Computed values

Task: estimate the DD-PBE0 on HSE06 geometries result for manganese at an interstitial site (Mn_{i}) in zinc-blende Si0.5Ge0.5 (an ordered alloy, charge +1, spin 2, about C3v symmetry, nucleus: Mn with 4 Si at 2.40 to 2.52 Å and 6 Ge at 2.81 to 2.83 Å, part of the defect and with the most spin) (remark: not checked against measurements).
Answer: quadrupole coupling eQVzz/h of ⁵⁵Mn -50.5 MHz

Task: estimate the DD-PBE0 on HSE06 geometries result for a manganese substitutional on gallium (Mn_{Ga}) in zinc-blende gallium(III) phosphide in F-43m, cubic (charge 0, spin 2, about C3v symmetry, nucleus: Mn with 4 P at 2.40 to 2.42 Å, part of the defect and with the most spin) (remark: not checked against measurements; rough, as it's sensitive to the k-mesh).
Answer: quadrupole coupling eQVzz/h of ⁵⁵Mn 41.0 MHz

Task: estimate the r2SCAN on HSE06 geometries result for a manganese substitutional on aluminum (Mn_{Al}) in sapphire (aluminium oxide) (charge 0, spin 2, about C1 symmetry, nucleus: Mn with 6 O at 1.88 to 2.08 Å, part of the defect and with the most spin) (remark: not checked against measurements).
Answer: quadrupole coupling eQVzz/h of ⁵⁵Mn 74.8 MHz

Task: estimate the PBEsol on HSE06 geometries result for the oxygen-manganese pair (O_{N}–Mn_{Ga}) in wurtzite gallium(III) nitride (charge 0, spin 5/2, about Cs symmetry, nucleus: Mn with 3 N at 2.05 Å and 1 O at 2.16 Å, part of the defect and with the most spin) (remark: not checked against measurements).
Answer: quadrupole coupling eQVzz/h of ⁵⁵Mn 51.9 MHz

Q: What does r2SCAN on HSE06 geometries give for a manganese substitutional on tin (Mn_{Sn}) in tetragonal rutile stannic oxide (charge -1, spin 2, about C2h symmetry, nucleus: Mn with 6 O at 1.95 to 2.12 Å, part of the defect and with the most spin) (remark: not checked against measurements)?
A: The quadrupole coupling eQVzz/h of ⁵⁵Mn is 63.3 MHz.